{"formula": "Cu3Au-type VIr3", "case": "at 9 GPa", "xc": "BEEF-vdW", "lowest optical phonon frequency at Γ (imaginary shown as negative) [cm^-1]": 125.7}
{"formula": "Sr4ZnAu", "sg": "P4/mmm", "xc": "AM05", "average DOS within approximately ±0.4 eV of the Fermi level [states/eV per atom]": 1.133}